{"formula": "Ru(0001), with a quarter layer of O in hcp hollows (2×2)", "case": "surface Ru atom (bonded to 9 Ru, and to Cl of the adsorbate; 1.2 Å below the adsorbate-free surface's top heavy atom) beside intact adsorbed SiH3Cl, coverage 0.99 per nm²", "xc": "r²SCAN ΔSCF on r²SCAN+rVV10 geometries", "remark": "its lab check passed, but had no case like this; at best metastable, as a reacted form is lower", "Fermi-referenced Ru 3d5/2 XPS binding energy calibrated to a single measured peak [eV]": 279.59, "Ru 3d5/2 binding energy shift relative to the substrate peak [eV]": -0.40, "Ru 3d5/2 core-level shift excluding final-state screening, relative to the same line of the substrate [eV]": -0.37, "relaxation contribution to the Ru 3d5/2 chemical shift with respect to the substrate peak [eV]": -0.03}